DFT-r2SCAN run on Al in Fm-3m, cleavage through a sheet of Mo on Al sites in the (111) plane, 3.63 Mo per nm² or 1 per 4 primitive cells of the plane, neutral cell, cut between atomic planes 2.30 Å apart (remark: this method missed its lab check) finished: change in the relaxed work of separation per Mo atom (its segregation energy from the crystal to the new surface, negative if it embrittles) = 0.45 eV, relative change in the relaxed work of separation (from the pure crystal's) = 13.8 %